Computed values

SrAlSiN3 [P21]
functional: r2SCAN+rVV10
cell volume per atom: 12.2 Å³ per atom

Ti₃V₃Ge₅ [C2/m], (110) surface plane
functional: r²SCAN
surface formation energy: 1.83 J/m^2